DFT results

| Formula | Space group | System | Theory | Result |
|---|---|---|---|---|
| In4NAs3 | R3m | -2.4% biaxial strain in the (10-10) plane | PET-OMAD-S (machine-learned potential) | total energy per atom referenced to zero strain 9.763 meV atom⁻¹; average of the two in-plane principal stresses (tension taken as positive) -2.589 GPa |
| In2Ga2SSe3 | P3m1 | -2% biaxial strain in the (0001) plane | PBE+D3(BJ) | total energy per atom referenced to zero strain 6.656 meV atom⁻¹; average of the two in-plane principal stresses (tension taken as positive) -2.017 GPa |
| cubic BaTiO3 | Pm-3m | -2.4% biaxial strain in the (001) plane, other dimensions held | PET-MAD-S 1.6 (machine-learned potential) | total energy per atom referenced to zero strain 19.98 meV atom⁻¹; average of the two in-plane principal stresses (tension taken as positive) -11.15 GPa |
| β-diniobium nitride | - | -2.4% biaxial strain parallel to (0001) | PET-OMAD-S (machine-learned potential) | total energy per atom referenced to zero strain 16.17 meV atom⁻¹; average of the two in-plane principal stresses (tension taken as positive) -8.354 GPa |
| BaPb3 | No. 166 | -1.5% biaxial strain parallel to (0001) | PET-OMAD-S (machine-learned potential) | total energy per atom referenced to zero strain 2.592 meV atom⁻¹; average of the two in-plane principal stresses (tension taken as positive) -0.896 GPa |
| GaAlPAs | Pmm2 | +1% biaxial strain in the (001) plane, other dimensions held | GFN1-xTB (tight binding) | total energy per atom referenced to zero strain 1.946 meV atom⁻¹; average of the two in-plane principal stresses (tension taken as positive) 1.277 GPa |
| Ga2Al2NP3 | No. 6 | +4.5% shear deformation between [010] and [001] | PET-OMAD-S (machine-learned potential) | total energy per atom referenced to zero strain 5.678 meV atom⁻¹; shear stress component 2.228 GPa |
| Sn2GeSi3N8 | No. 6 | +0.75% shear deformation between [010] and [100] | PET-OMAD-S (machine-learned potential) | total energy per atom referenced to zero strain 0.117 meV atom⁻¹; shear stress component 0.366 GPa |